First-principles data

Compound; Space group; Case; Method; Adsorption energy of chlorine from HSE06 with the D4 dispersion correction [eV]
TiNbGa; P6₃/mmc, #194; (112̄0) surface; the study of adsorption in HSE06+D4 (starting from r2SCAN's structures); -3.04
Ti₂IrGa₃; P6₃/mmc, #194; (101̄0) surface; the study of adsorption in HSE06+D4 (starting from r2SCAN's structures); -2.321
Ni₆Si₂B; P6̄2m, #189; (112̄1) surface; the study of adsorption in HSE06+D4 (starting from r2SCAN's structures); -1.74
ZrMo2Al4; I4/mmm; (101) surface, slab: large; the study of adsorption in HSE06+D4 (starting from r2SCAN's structures); -1.457